First-principles data

At the LDA level, MgGa$_2$O$_4$ (magnesium gallate) in R3m (remark: doubtful: it includes the strain energy of another functional's geometry) shows a formation energy from the elements of -2.45 eV/atom.